{"compound": "(0001)-oriented beta-Si₃N₄ with surface concentrations of 6.0 NH₂/nm2 and 6.0 NH/nm2", "system": "reaction N-H* + SiHMe3 → N-SiMe3* + H2 (first ligand exchange), in-plane supercell area of 1.50 nm²", "method": "r²SCAN+rVV10", "remark": "this method missed its lab check on barriers", "reaction barrier with respect to the adsorbed initial state [eV]": 1.82, "transition-state energy relative to the separated reactants [eV]": 1.45, "reverse activation barrier E_a,r with respect to the adsorbed products [eV]": 2.23, "overall energy barrier including desorption (largest rise from any state to a subsequent one) [eV]": 1.82}
{"compound": "antiferrodistortive strontium titanate", "system": "Pt_Ti center, net magnetization 0 μB (q = 0), 1 μB (q = -1)", "method": "HISS", "remark": "depends on the cell's size; may include a distortion of the host itself; from an extrapolated curve; such barriers missed their lab check, and real ones can be far lower", "Marcus barrier for electron capture in charge state 0 [eV]": 0.24, "hole capture barrier from Marcus theory (initial charge state -1) [eV]": 0.79}
{"compound": "acid hydrolysis of the In–P bond in the InP cluster model In(OH)₂(H₂O)-PH₂ by aqueous H₃O⁺", "system": "extra explicit H2O: 6, etchant: 1 mol/L, reaction type: hydrolysis", "method": "ωB97M-V/C-PCM//B3LYP-D4", "remark": "this method missed its lab check; no saddle was found, so a constrained structure stands in for it; includes the metal's uptake of water; the metal may hold too few waters", "Gibbs free energy change ΔG on going from the separated reactants to the second TS (In–P scission) at 25 °C [kJ mol⁻¹]": -16.7}
{"compound": "aqueous hydrolysis of the Si-O bond of SiF₂-O in the ring SiF₂O(SiH₂O) (a cluster model of strained SiO₂), assisted by H₃PO₄", "system": "microsolvated by 3 extra waters, 1 mol/L etchant, associative route", "method": "LC-ωPBE-D3(BJ)/SMD//B3LYP-D4", "remark": "this method missed its lab check; rough, as its top isn't a saddle", "Gibbs free energy barrier at 25 °C (largest rise from the reactants or any preceding minimum) [kJ mol⁻¹]": 28.3, "log10 k (Eyring, per bond, k in s⁻¹, 25 °C, 1 M etchant)": 7.8}
{"compound": "extra Ge atom in phosphosilicate glass with one P to eight Si", "system": "q = 0, cell-to-cell mean", "method": "HSE06 on r²SCAN geometries", "remark": "not checked against measurements; the glass is a bond-switching model; a lower path may be missing", "barrier to diffuse 10 Å from its lowest-energy site [eV]": 2.49}
{"compound": "SiH4 adsorbed on Si-terminated IrSi(011) (axes b < a < c) precovered with 2.5 CH2CHCH2 per nm²", "system": "1.57 nm² cell", "method": "optB88-vdW//rev-vdW-DF2", "remark": "the same calculation in rev-vdW-DF2 missed its lab check on clean surfaces; an adsorbed state may be short-lived", "shift in adsorption energy vs. the clean surface (positive if weaker) [eV]": -0.04}
{"compound": "diamond (carbon)", "system": "Zn_C center, neutral charge state, spin moment 2 μ_B, defect density 1×10²⁰ cm⁻³", "method": "PBEsol (partly with r²SCAN force constants) + T-matrix and Boltzmann transport", "remark": "the same calculation in r2SCAN missed its lab check; leaves out scattering by the defect's spin or reorientation; rough, as its spin state depends on the k-points", "average phonon-defect scattering rate at 4 THz due to force-constant changes only [ns⁻¹]": 420, "average phonon-defect scattering rate at 6 THz due to force-constant changes only [ns⁻¹]": 530, "average phonon-defect scattering rate at 8 THz due to force-constant changes only [ns⁻¹]": 180, "average phonon-defect scattering rate at 12 THz due to force-constant changes only [ns⁻¹]": 130, "average phonon-defect scattering rate at 16 THz due to force-constant changes only [ns⁻¹]": 200, "average phonon-defect scattering rate at 24 THz due to force-constant changes only [ns⁻¹]": 120}
{"compound": "Zn₂SnO₄ (P₄₁₂₂) doped to 3.1×10²¹ cm⁻³ with In on the Zn sublattice (12.5% of sites)", "system": "periodic supercell, dopant charge state q = 0, site next to 4 O, undoped r2SCAN cell parameters, site point group 2, SOC not included", "method": "r²SCAN", "remark": "not checked against measurements; another form is close in energy, and other methods may prefer it", "ΔE on doping of the lowest split VBM level [eV]": -0.230, "share of the valence-band-edge spectral weight in the lowest split level [%]": 36, "dopant-induced energy shift of the second-lowest-lying state split from the valence-band edge [eV]": -0.003, "spectral weight (SW) of the second lowest of the levels split from the top of the valence band [%]": 57}
{"compound": "anatase (titanium dioxide)", "system": "Ruᵢ center, most stable configuration on the diffusion path", "method": "PBEsol", "remark": "a rival form or path lies close; the supercell may bias an open shell's anisotropy; not checked against measurements", "min eig(P_ij), elastic dipole tensor, q = +4, E_F − E_VBM = 0 (positive for expansion) [eV]": 15.3, "middle of the three eigenvalues of the elastic dipole P, charge state q = +4, Fermi level pinned at the VBM, P > 0 for expansion [eV]": 22.8, "P_max(q = +4, E_F = E_VBM), largest eigenvalue of the elastic dipole tensor (positive = expansion) [eV]": 27.7}
{"compound": "amorphous indium-gallium oxide (1:1 In:Ga)", "system": "O atom (bonded to 2 In and 1 Ga at 1.91 to 2.13 Å), non-defective cell, melt-quench realization 6", "method": "r²SCAN", "remark": "such values missed their lab check; a learned potential made the glass", "¹⁷O quadrupole coupling constant (C_Q) [MHz]": 4.79, "η_Q": 0.70}
{"compound": "Zn-doped BAs (F-43m, 3.12% of B sites substituted, 1.1×10²¹ cm⁻³)", "system": "without spin-orbit coupling, periodic arrangement of neutral dopant atoms, undoped bulk r2SCAN cell dimensions", "method": "HSE06 on r²SCAN geometries", "remark": "not checked against measurements", "depth of E_F below the valence-band edge for rigid undoped-host bands with the same hole count [eV]": 0.385, "DOS at the Fermi level in the rigid-band approximation (undoped host, same hole density) [per eV per cm³]": 4.7e+21}
{"compound": "clean (110) surface of tantalum", "system": "surface Ta atom (bonded to 10 Ta, and to F and Mo of the adsorbate; 0.1 Å above the adsorbate-free surface's top heavy atom; one of 2 alike) beside reacted MoF6 (split into F4Mo (on Ta) and 2 × F (on Ta)), surface coverage 0.81 nm⁻²", "method": "r²SCAN ΔSCF on r²SCAN+rVV10 geometries", "remark": "its lab check passed, but had no case like this; other products may be lower", "BE(Ta 4f7/2) relative to the Fermi edge with single-line experimental calibration [eV]": 22.14, "Ta 4f7/2 binding energy shift relative to the substrate peak [eV]": 0.57, "initial-state Ta 4f7/2 chemical shift referenced to the substrate signal [eV]": 0.55, "final-state contribution to the Ta 4f7/2 core-level shift relative to the substrate peak [eV]": 0.02}
{"compound": "ZrSiO4", "space_group": "I41/amd", "system": "Ag on Zr's site", "method": "HSE06", "remark": "this charge state isn't settled", "nearest-neighbor Ag-O distance (charge state +1) [Å]": 2.02, "magnitude of the Ag displacement from its lattice site for defect charge +1 [Å]": 0.42, "nearest-neighbor Ag-O distance (charge state 0) [Å]": 2.00, "magnitude of the Ag displacement from its lattice site for defect charge 0 [Å]": 0.34, "nearest-neighbor Ag-O distance (charge state -1) [Å]": 2.12, "magnitude of the Ag displacement from its lattice site for defect charge -1 [Å]": 0.33}
{"compound": "bare Al(111)", "system": "surface Al atom (bonded to 9 Al, and to Ta of the adsorbate; 0.1 Å below the adsorbate-free surface's top heavy atom; one of 2 alike) beside the adsorbed product of the step TaCl5 → TaCl4* + Cl*, coverage 0.91 per nm²", "method": "PBEsol ΔSCF on r²SCAN+rVV10 geometries", "remark": "its lab check passed, but had no case like this; the product may have lower forms", "BE(Al 2p3/2) relative to the Fermi edge with single-line experimental calibration [eV]": 72.45, "Al 2p3/2 binding energy shift relative to the substrate peak [eV]": -0.19}
{"compound": "TiI₄* + SiCl₃* → TiI₃* + SiCl₃I* step on the (0001) surface of Ti₅Si₃ with mixed Si/Ti termination", "method": "harmonic transition-state theory on r²SCAN+rVV10//rev-vdW-DF2", "remark": "the same calculation in rev-vdW-DF2 missed its lab check on barriers; run without spin, with rev-vdW-DF2's change with spin added; the program warned about an electronic state; the barrier may be too low, as DFT didn't follow the whole path", "log10 of the forward rate constant in s⁻¹ at 200 °C, per site at unit coverages": -5.8, "log10 of the forward rate constant in s⁻¹ at 300 °C, per site at unit coverages": -2.6, "log10 of the forward rate constant in s⁻¹ at 400 °C, per site at unit coverages": -0.4, "log10 of the reverse rate constant in s⁻¹ at 300 °C, per site at unit coverages": -0.2}
{"compound": "ceria (CeO2)", "space_group": "Fm-3m", "system": "Pt on Ce's site", "method": "r²SCAN", "nearest-neighbor Pt-O distance (charge state 0) [Å]": 2.07, "magnitude of the Pt displacement from its lattice site for defect charge 0 [Å]": 0.00, "nearest-neighbor Pt-O distance (charge state -2) [Å]": 1.99, "magnitude of the Pt displacement from its lattice site for defect charge -2 [Å]": 1.24}
{"compound": "aqueous cleavage of the Si-H bond of Si-H on the dimer of a nine-atom cage cut from Si(100) and capped with H (a cluster model of silicon) by NH2O⁻", "system": "microsolvated by 3 extra waters, 1 mol/L etchant, associative route", "method": "ωB97M-V/C-PCM//B3LYP-D4", "remark": "this method missed its lab check", "G_rel of the reactant complex (RC) at 25 °C, with the infinitely separated reactants set to zero [kJ mol⁻¹]": 33.8, "G(TS1) − G(separated reactants) for Si–O formation at 25 °C [kJ mol⁻¹]": 25.0, "ΔG of the adduct intermediate with respect to the separate reactants at 25 °C [kJ mol⁻¹]": 5.6, "free energy of the Si–H cleavage/H-transfer transition state TS2 at 25 °C relative to the reactants at infinite separation [kJ mol⁻¹]": 67.9, "relative free energy of the product complex (PC) at 25 °C, with the sum of the isolated reactants set to zero [kJ mol⁻¹]": -58.6}
{"compound": "amorphous CaMgSi2O6", "system": "one He atom, at one cell's bottleneck, in a ring of 3 Ca, 1 Mg, 2 Si and 6 O atoms, centred 1.56 Å from the nearest atom of the undisturbed glass, closest contact He to O 2.15 Å", "method": "r²SCAN+rVV10", "remark": "not checked against measurements; a learned potential made the glass; bonds of the glass change", "E_a for permeation (highest transition state on the easiest route through the glass vs. the free gas) [eV]": 0.87, "migration energy E_m (deepest site to the peak of the lowest-barrier path across the glass) [eV]": 0.91, "zero-point energy correction to the permeation barrier [eV]": 0.06}
{"compound": "AlAs (F-43m) with Si replacing 3.12% of the As atoms (6.8×10²⁰ cm⁻³)", "system": "without spin-orbit coupling, periodic arrangement of neutral dopant atoms, undoped bulk r2SCAN cell dimensions", "method": "r²SCAN", "remark": "the same calculation in HSE06 missed its lab check", "hole optical effective mass [m₀]": 0.554, "unscreened plasma frequency [eV]": 1.30}
{"compound": "reaction Si3H8* → SiH3SiH2SiH2* + H* on Si-terminated MnP-type RhSi(011) (axes b < a < c) precovered with 4.4 PF3 per nm²", "system": "in-plane cell area 1.58 nm²", "method": "harmonic transition-state theory on optB88-vdW//rev-vdW-DF2", "remark": "the same calculation in rev-vdW-DF2 missed its lab check on clean surfaces' barriers; the saddle has no imaginary mode on a rigid slab; any barrier to entering the layer is left out", "log10(reaction probability per collision from the gas) at 300 °C, site blocking by the layer ignored": -2.6}
{"compound": "non-crystalline In–Ga–Zn oxide with [In]:[Ga]:[Zn] = 2:3:1", "system": "non-defective cell, melt-quench realization 7", "method": "HSE06 ΔSCF on r²SCAN geometries", "remark": "such values missed their lab check; a learned potential made the glass", "change in mean BE(O 1s) − mean BE(In 3d) vs. crystalline In₂O₃ [eV]": 0.08, "offset of the mean oxygen 1s minus gallium 2p binding-energy difference from the crystalline beta-Ga₂O₃ value [eV]": -0.26, "change in mean BE(O 1s) − mean BE(Zn 2p) vs. crystalline ZnO [eV]": -0.22}
{"compound": "an O vacancy with added N near the interface of amorphous SiO2 on amorphous InGaZnO4", "system": "1.3 Å into the amorphous InGaZnO4 from interface 1", "method": "HSE06", "remark": "one site in one model; the passivant doesn't stay bonded at the defect; this method missed its lab check", "isotropic N-14 hyperfine coupling constant of the atom with the largest spin density, charge state +4 [MHz]": 19.1}
{"compound": "the aqueous cleavage of the Si-N bond of Si(NHSiH3)F2-NHSiH3 (a cluster model of silicon nitride) by HO2⁻ (keeping its O-O bond)", "system": "3 further explicit waters, etchant at 1 mol/L, associative path", "method": "r²SCAN-D4/SMD//B3LYP-D4", "remark": "this method missed its lab check; ωB97M-V's Si-N barriers are far below those from measured etch rates", "Gibbs free energy barrier at 25 °C (largest rise from the reactants or any preceding minimum) [kJ mol⁻¹]": 44.2, "log10 k (Eyring, per bond, k in s⁻¹, 25 °C, 1 M etchant)": 5.0}
{"compound": "the reaction Ti(N(CH3)2)3(Cp)* → Ti(cyclo[CCHCHCHCH])(N(CH3)2)3* + H* on Si-terminated C54-TiSi2(111) precovered with 7.7 CH3 per nm²", "system": "1.82 nm² cell", "method": "optB88-vdW//rev-vdW-DF2", "remark": "the same calculation in rev-vdW-DF2 missed its lab check on clean surfaces' barriers; the barrier may be too high, as the path starts above the reactants' lowest state; the surface itself rearranges; the layer rearranges into a higher form than its reference, and a lower one may exist; the clean surface was searched harder than the layer; it binds differently on the clean surface", "TS energy shift, covered minus clean surface, gas-referenced [eV]": 2.38}